elementary step HI_ad → H_ad + I_ad on the Mo(110) surface in the presence of 1.8 coadsorbed CH₂CHCHCH₂ per nm², surface cell area 1.12 nm² by harmonic transition-state theory on RPBE//rev-vdW-DF2 (remark: the layer has a lower arrangement that the search missed; the saddle is mainly another motion than the bond's breaking) => base-10 logarithm of the forward reaction rate constant in s⁻¹ at 200 °C 11.5, base-10 logarithm of the forward reaction rate constant in s⁻¹ at 300 °C 11.7, base-10 logarithm of the forward reaction rate constant in s⁻¹ at 400 °C 11.8, log10 of the site-normalized backward rate constant in s⁻¹ at unit coverages, 300 °C -9.8
Ru(C₆H₆)* → Ru* + C₆H₆* on the Ru(101̄1) surface by harmonic transition-state theory on rev-vdW-DF2 (remark: this method missed its lab check on barriers; an adsorbate's ring lies on the surface, and has nearly left its metal; an earlier saddle may be higher) => base-10 logarithm of the forward reaction rate constant in s⁻¹ at 200 °C 10.8, base-10 logarithm of the forward reaction rate constant in s⁻¹ at 300 °C 11.2, base-10 logarithm of the forward reaction rate constant in s⁻¹ at 400 °C 11.5
the reaction SiH2I2* → SiHI2* + H* on Si-terminated PtSi(011) (axes b < a < c) precovered with 15.8 Si per nm², 1.58 nm² cell by harmonic transition-state theory on optB88-vdW//rev-vdW-DF2 (remark: the same calculation in rev-vdW-DF2 missed its lab check on clean surfaces' barriers; the search may have missed a lower arrangement of the layer) => base-10 logarithm of the forward reaction rate constant in s⁻¹ at 200 °C 7.6, base-10 logarithm of the forward reaction rate constant in s⁻¹ at 300 °C 8.5, base-10 logarithm of the forward reaction rate constant in s⁻¹ at 400 °C 9.1, log10 of the reaction probability per incident gas molecule at 300 °C -2.2
reaction Hf(CH3)Cp2* → Hf(CH3)(Cp)* + (Cp)* on Si-terminated HfSi(210) (axes b < c < a) by harmonic transition-state theory on r2SCAN+rVV10//rev-vdW-DF2 (remark: the same calculation in rev-vdW-DF2 missed its lab check on barriers) => base-10 logarithm of the forward reaction rate constant in s⁻¹ at 200 °C 9.4, base-10 logarithm of the forward reaction rate constant in s⁻¹ at 300 °C 10.0, base-10 logarithm of the forward reaction rate constant in s⁻¹ at 400 °C 10.4, log10 of the site-normalized backward rate constant in s⁻¹ at unit coverages, 300 °C 5.8
reaction Zr(CH3)Cp2* → Zr(CH3)(Cp)* + (Cp)* on Al-terminated D023-ZrAl3(110) by harmonic transition-state theory on RPBE//rev-vdW-DF2 (remark: the barrier may be far too high, as the path may not begin at the reactant's lowest pose) => base-10 logarithm of the forward reaction rate constant in s⁻¹ at 200 °C 3.3, base-10 logarithm of the forward reaction rate constant in s⁻¹ at 300 °C 5.0, base-10 logarithm of the forward reaction rate constant in s⁻¹ at 400 °C 6.3, log10 of the site-normalized backward rate constant in s⁻¹ at unit coverages, 300 °C 0.8
reaction Ru(chd)(CO)3* → Ru(chd)(CO)2* + CO* on Al-terminated RuAl(100) precovered with 14.9 Al per nm², 1.61 nm² cell, chd: 1,3-cyclohexadiene by harmonic transition-state theory on rev-vdW-DF2 (remark: this method missed its lab check on clean surfaces' barriers; the surface itself rearranges; the saddle has no imaginary mode on a rigid slab; the layer is metastable; may be too fast, as any rise to the separated fragments isn't counted) => base-10 logarithm of the forward reaction rate constant in s⁻¹ at 200 °C 12.0, base-10 logarithm of the forward reaction rate constant in s⁻¹ at 300 °C 12.0, base-10 logarithm of the forward reaction rate constant in s⁻¹ at 400 °C 12.0
the reaction HCOOH* → CHOH* + O* on Pt(111) by harmonic transition-state theory on RPBE//rev-vdW-DF2 => base-10 logarithm of the forward reaction rate constant in s⁻¹ at 200 °C -7.0, base-10 logarithm of the forward reaction rate constant in s⁻¹ at 300 °C -3.7, base-10 logarithm of the forward reaction rate constant in s⁻¹ at 400 °C -1.4, log10 of the site-normalized backward rate constant in s⁻¹ at unit coverages, 300 °C 6.7, log10 of the reaction probability per incident gas molecule at 300 °C -20.7
cyclo[C(CH₂)CHCHCHCH]* → cyclo[C(CH₂)CCHCHCH]* + H* on the Si-terminated ZrSi₂(021) surface (axes c < a < b) by harmonic transition-state theory on RPBE//rev-vdW-DF2 => base-10 logarithm of the forward reaction rate constant in s⁻¹ at 200 °C 5.8, base-10 logarithm of the forward reaction rate constant in s⁻¹ at 300 °C 7.0, base-10 logarithm of the forward reaction rate constant in s⁻¹ at 400 °C 7.9, log10 of the site-normalized backward rate constant in s⁻¹ at unit coverages, 300 °C 5.3, log10 of the reaction probability per incident gas molecule at 300 °C -1.8